Relaxed structures from a DFT study of SiH3(NMe2) adsorbed on bare Re(0001)

They can include metastable forms and reference structures, such as a clean host or a free molecule. Learned potentials proposed many of the starting structures, and made any amorphous part.

A slab (C2H9NRe64Si), relaxed in r2SCAN+rVV10 with the first 32 atoms held:
77
Lattice="11.0061 0 0 -5.503 9.5315 0 0 0 28" pbc="T T F"
Re 0 1.589 5
Re 2.752 1.589 5
Re 5.503 1.589 5
Re 8.255 1.589 5
Re -1.376 3.971 5
Re 1.376 3.971 5
Re 4.127 3.971 5
Re 6.879 3.971 5
Re -2.752 6.354 5
Re 0 6.354 5
Re 2.752 6.354 5
Re 5.503 6.354 5
Re -4.127 8.737 5
Re -1.376 8.737 5
Re 1.376 8.737 5
Re 4.127 8.737 5
Re 1.376 0.794 7.226
Re 4.127 0.794 7.226
Re 6.879 0.794 7.226
Re 9.63 0.794 7.226
Re 0 3.177 7.226
Re 2.752 3.177 7.226
Re 5.503 3.177 7.226
Re 8.255 3.177 7.226
Re -1.376 5.56 7.226
Re 1.376 5.56 7.226
Re 4.127 5.56 7.226
Re 6.879 5.56 7.226
Re -2.752 7.943 7.226
Re 0 7.943 7.226
Re 2.752 7.943 7.226
Re 5.503 7.943 7.226
Re -0.001 1.576 9.548
Re 2.746 1.588 9.512
Re 5.498 1.59 9.507
Re 8.251 1.59 9.509
Re -1.38 3.978 9.515
Re 1.375 3.976 9.512
Re 4.124 3.97 9.51
Re 6.875 3.972 9.508
Re 2.741 6.348 9.516
Re -2.753 6.351 9.518
Re -0.003 6.354 9.526
Re 5.499 6.353 9.511
Re -4.142 8.747 9.549
Re -1.377 8.737 9.513
Re 1.364 8.733 9.514
Re 4.127 8.74 9.547
Re 4.142 0.796 11.594
Re 6.867 0.79 11.593
Re 0.009 3.203 11.582
Re 2.762 3.191 11.597
Re 5.501 3.175 11.611
Re 8.243 3.19 11.592
Re 4.117 5.549 11.6
Re 6.881 5.546 11.596
Re -1.374 5.558 11.609
Re 1.375 5.562 11.614
Re -2.723 7.932 11.584
Re 0.005 7.94 11.608
Re 2.725 7.922 11.597
Re 1.412 0.814 11.671
Re 9.588 0.833 11.691
Re 5.516 7.891 11.686
H 9.587 1.16 13.434
H 5.789 7.721 13.431
Si 5.173 9.34 13.645
N 1.222 0.697 13.958
H 0.283 2.585 14.207
H -3.137 8.456 14.197
H 3.221 0.43 14.583
H 2.014 2.551 14.587
C 1.079 1.986 14.658
C -3.244 9.445 14.652
H 4.602 9.013 14.985
H 0.837 1.824 15.716
H -3.504 9.313 15.711

A slab (C2H9NRe64Si), relaxed in r2SCAN+rVV10 with the first 32 atoms held:
77
Lattice="11.0061 0 0 -5.503 9.5315 0 0 0 28" pbc="T T F"
Re 0 1.589 5
Re 2.752 1.589 5
Re 5.503 1.589 5
Re 8.255 1.589 5
Re -1.376 3.971 5
Re 1.376 3.971 5
Re 4.127 3.971 5
Re 6.879 3.971 5
Re -2.752 6.354 5
Re 0 6.354 5
Re 2.752 6.354 5
Re 5.503 6.354 5
Re -4.127 8.737 5
Re -1.376 8.737 5
Re 1.376 8.737 5
Re 4.127 8.737 5
Re 1.376 0.794 7.226
Re 4.127 0.794 7.226
Re 6.879 0.794 7.226
Re 9.63 0.794 7.226
Re 0 3.177 7.226
Re 2.752 3.177 7.226
Re 5.503 3.177 7.226
Re 8.255 3.177 7.226
Re -1.376 5.56 7.226
Re 1.376 5.56 7.226
Re 4.127 5.56 7.226
Re 6.879 5.56 7.226
Re -2.752 7.943 7.226
Re 0 7.943 7.226
Re 2.752 7.943 7.226
Re 5.503 7.943 7.226
Re -0.002 1.593 9.509
Re 2.751 1.593 9.511
Re 5.507 1.593 9.514
Re 8.248 1.592 9.513
Re -1.378 3.972 9.506
Re 1.377 3.976 9.527
Re 4.127 3.971 9.511
Re 6.877 3.966 9.514
Re -2.751 6.354 9.513
Re 0.002 6.354 9.529
Re 2.749 6.352 9.528
Re 5.499 6.353 9.51
Re -1.375 8.737 9.515
Re 1.374 8.738 9.506
Re 4.123 8.737 9.51
Re -4.127 8.738 9.585
Re 4.141 0.802 11.576
Re 6.878 0.796 11.61
Re 9.615 0.802 11.574
Re -0.008 3.193 11.596
Re 2.765 3.193 11.604
Re 5.506 3.176 11.617
Re 8.252 3.177 11.611
Re -1.366 5.542 11.598
Re 4.122 5.543 11.604
Re 6.878 5.546 11.575
Re 1.379 5.558 11.614
Re 0.019 7.943 11.598
Re 2.737 7.942 11.597
Re 1.374 0.858 11.687
Re -2.696 7.908 11.689
Re 5.448 7.911 11.688
H 5.345 7.845 13.441
H 1.388 0.962 13.458
H -2.609 7.866 13.463
Si -4.101 8.754 13.521
N -4.096 8.766 15.229
H 0.289 1.01 15.375
H -3.067 6.941 15.409
C 0.463 0.089 15.933
C -3.799 7.54 15.953
H 6.308 6.927 16.108
H 4.998 9.124 16.087
H 0.869 0.356 16.914
H -3.38 7.784 16.934

A slab (C2H9NRe64Si), relaxed in r2SCAN+rVV10 with the first 32 atoms held:
77
Lattice="11.0061 0 0 -5.503 9.5315 0 0 0 28" pbc="T T F"
Re 0 1.589 5
Re 2.752 1.589 5
Re 5.503 1.589 5
Re 8.255 1.589 5
Re -1.376 3.971 5
Re 1.376 3.971 5
Re 4.127 3.971 5
Re 6.879 3.971 5
Re -2.752 6.354 5
Re 0 6.354 5
Re 2.752 6.354 5
Re 5.503 6.354 5
Re -4.127 8.737 5
Re -1.376 8.737 5
Re 1.376 8.737 5
Re 4.127 8.737 5
Re 1.376 0.794 7.226
Re 4.127 0.794 7.226
Re 6.879 0.794 7.226
Re 9.63 0.794 7.226
Re 0 3.177 7.226
Re 2.752 3.177 7.226
Re 5.503 3.177 7.226
Re 8.255 3.177 7.226
Re -1.376 5.56 7.226
Re 1.376 5.56 7.226
Re 4.127 5.56 7.226
Re 6.879 5.56 7.226
Re -2.752 7.943 7.226
Re 0 7.943 7.226
Re 2.752 7.943 7.226
Re 5.503 7.943 7.226
Re 0.002 1.594 9.544
Re 5.506 1.588 9.517
Re 8.243 1.587 9.514
Re -1.378 3.972 9.512
Re 1.372 3.967 9.545
Re 4.124 3.974 9.512
Re 6.875 3.973 9.507
Re -2.755 6.356 9.507
Re -0.004 6.365 9.514
Re 2.753 6.365 9.516
Re 5.501 6.355 9.509
Re -4.131 8.739 9.512
Re -1.374 8.734 9.517
Re 1.374 8.738 9.527
Re 4.119 8.73 9.516
Re 2.741 1.594 9.554
Re 4.159 0.775 11.59
Re 6.881 0.793 11.608
Re 9.603 0.775 11.585
Re 5.513 3.178 11.597
Re 8.242 3.177 11.593
Re -1.382 5.571 11.593
Re 1.379 5.593 11.585
Re 4.135 5.576 11.601
Re 6.879 5.56 11.61
Re -2.747 7.933 11.597
Re 0.002 7.941 11.608
Re 2.75 7.944 11.618
Re 5.493 7.928 11.601
Re 1.373 0.741 11.68
Re -0.051 3.206 11.687
Re 2.795 3.206 11.682
H -0.171 3.278 13.436
H 1.409 0.624 13.451
Si 1.401 2.365 13.513
H 2.907 3.236 13.455
N 1.394 2.361 15.223
H 0.288 0.578 15.371
H 2.378 4.212 15.388
C 0.44 1.509 15.918
C 1.648 3.608 15.929
H -0.536 1.999 16.042
H 0.732 4.204 16.054
H 0.824 1.26 16.912
H 2.052 3.393 16.922

A slab (C2H9NRe64Si), relaxed in rev-vdW-DF2 with the first 32 atoms held:
77
Lattice="11.06 0 0 -5.53 9.5782 0 0 0 28.1372" pbc="T T F"
Re 0 1.597 5.024
Re 2.765 1.597 5.024
Re 5.53 1.597 5.024
Re 8.295 1.597 5.024
Re -1.383 3.99 5.024
Re 1.383 3.99 5.024
Re 4.147 3.99 5.024
Re 6.913 3.99 5.024
Re -2.766 6.385 5.024
Re 0 6.385 5.024
Re 2.766 6.385 5.024
Re 5.53 6.385 5.024
Re -4.147 8.78 5.024
Re -1.383 8.78 5.024
Re 1.383 8.78 5.024
Re 4.147 8.78 5.024
Re 1.383 0.798 7.261
Re 4.147 0.798 7.261
Re 6.913 0.798 7.261
Re 9.677 0.798 7.261
Re 0 3.193 7.261
Re 2.765 3.193 7.261
Re 5.53 3.193 7.261
Re 8.295 3.193 7.261
Re -1.383 5.587 7.261
Re 1.383 5.587 7.261
Re 4.147 5.587 7.261
Re 6.913 5.587 7.261
Re -2.766 7.982 7.261
Re 0 7.982 7.261
Re 2.765 7.982 7.261
Re 5.53 7.982 7.261
Re 8.293 1.597 9.549
Re 0 1.584 9.588
Re 2.76 1.596 9.554
Re 5.526 1.597 9.551
Re -1.387 3.997 9.558
Re 1.382 3.995 9.555
Re 4.144 3.99 9.554
Re 6.91 3.991 9.552
Re -2.766 6.381 9.561
Re -0.002 6.385 9.568
Re 2.755 6.379 9.56
Re 5.526 6.384 9.552
Re -4.161 8.79 9.59
Re -1.383 8.78 9.557
Re 1.372 8.775 9.558
Re 4.149 8.783 9.588
Re 6.9 0.793 11.649
Re 0.009 3.219 11.638
Re 8.285 3.206 11.648
Re -2.736 7.971 11.639
Re 1.419 0.819 11.724
Re 4.164 0.799 11.65
Re 9.634 0.837 11.738
Re 2.776 3.207 11.653
Re 5.529 3.191 11.666
Re -1.38 5.585 11.665
Re 1.383 5.589 11.67
Re 4.137 5.576 11.657
Re 6.917 5.572 11.652
Re 5.544 7.929 11.734
Re 0.006 7.979 11.665
Re 2.737 7.96 11.653
H 9.632 1.169 13.492
H 5.82 7.758 13.493
Si 5.18 9.376 13.711
N 1.211 0.699 14.024
H 0.257 2.592 14.262
H -3.157 8.505 14.257
H 3.217 0.446 14.668
C 1.055 1.991 14.726
H 1.995 2.563 14.667
C -3.279 9.496 14.725
H 4.603 9.046 15.058
H 0.798 1.826 15.789
H -3.55 9.352 15.787

A slab (C2H9NRe64Si), relaxed in vdW-DF2 with the first 32 atoms held:
77
Lattice="11.3362 0 0 -5.6681 9.8175 0 0 0 28.84" pbc="T T F"
Re 0 1.637 5.15
Re 2.835 1.637 5.15
Re 5.668 1.637 5.15
Re 8.503 1.637 5.15
Re -1.417 4.09 5.15
Re 1.417 4.09 5.15
Re 4.251 4.09 5.15
Re 7.085 4.09 5.15
Re -2.835 6.545 5.15
Re 0 6.545 5.15
Re 2.835 6.545 5.15
Re 5.668 6.545 5.15
Re -4.251 8.999 5.15
Re -1.417 8.999 5.15
Re 1.417 8.999 5.15
Re 4.251 8.999 5.15
Re 1.417 0.818 7.443
Re 4.251 0.818 7.443
Re 7.085 0.818 7.443
Re 9.919 0.818 7.443
Re 0 3.272 7.443
Re 2.835 3.272 7.443
Re 5.668 3.272 7.443
Re 8.503 3.272 7.443
Re -1.417 5.727 7.443
Re 1.417 5.727 7.443
Re 4.251 5.727 7.443
Re 7.085 5.727 7.443
Re -2.835 8.181 7.443
Re 0 8.181 7.443
Re 2.835 8.181 7.443
Re 5.668 8.181 7.443
Re -0.001 1.62 9.842
Re 2.826 1.634 9.8
Re 5.663 1.637 9.793
Re 8.504 1.633 9.793
Re -1.422 4.096 9.797
Re 1.417 4.094 9.796
Re 4.248 4.089 9.796
Re 7.082 4.091 9.793
Re -2.835 6.54 9.801
Re -0.003 6.544 9.811
Re 2.823 6.538 9.801
Re 5.664 6.549 9.795
Re -4.268 9.011 9.844
Re -1.417 9 9.798
Re 1.406 8.995 9.798
Re 4.256 9.004 9.846
Re 4.268 0.818 11.942
Re 7.073 0.813 11.938
Re 0.009 3.303 11.924
Re 2.844 3.288 11.945
Re 8.492 3.287 11.935
Re 4.242 5.715 11.945
Re 7.091 5.71 11.939
Re -2.801 8.166 11.925
Re 2.797 8.153 11.939
Re 1.461 0.842 12.024
Re 9.873 0.858 12.048
Re 5.667 3.27 11.956
Re -1.416 5.724 11.954
Re 1.417 5.727 11.961
Re 5.681 8.126 12.043
Re 0.006 8.179 11.955
H 9.909 1.129 13.842
H 5.926 8.019 13.842
Si 5.278 9.591 14.078
N 1.166 0.671 14.459
H 0.227 2.58 14.721
H -3.32 8.719 14.716
H 3.154 0.409 15.181
C 0.995 1.967 15.193
H 1.937 2.521 15.181
C -3.466 9.689 15.191
H 4.643 9.227 15.377
H 0.704 1.781 16.235
H -3.772 9.527 16.233
